Calculated properties

According to DFT-HSE06, a dangling bond on a Ga atom bonded to three N, with O added, near the interface of Si3N4 on the polar orientations of Al0.25Ga0.75N (in Al0.25Ga0.75N, 0.6 Å from the metal-polar Al0.25Ga0.75N(0001)/Si3N4 interface (no. 1)) (remark: one site in one model; shallow levels aren't counted; a lower structure may be missing; the passivant also bonds to other atoms) has a stable charge state across the Al0.25Ga0.75N band gap of -1 e.